Simulation summary

SrBi₂O₆ (#162)
functional: PBE
reciprocal of the direction-averaged inverse hole effective mass: 3.742 m_e